DFT results

SOGGA run on Ag2 Cu1 Mg1 [Fm-3m], (110) surface, film thickness 4.4 Å finished: theoretical band gap = 0.0 eV
WC run on Au1 Cu3 Pd1 [C2/c], (001) surface, film thickness 6.5 Å finished: theoretical band gap = 0.0 eV
DFT-HSE06 run on As1 F6 In1 [R-3], (11-20) surface, film thickness 3.8 Å finished: theoretical band gap = 5.7 eV
DFT-r2SCAN run on GaAl4N5 [Immm], (001) surface, 7.2 Å film finished: theoretical band gap = 1.0 eV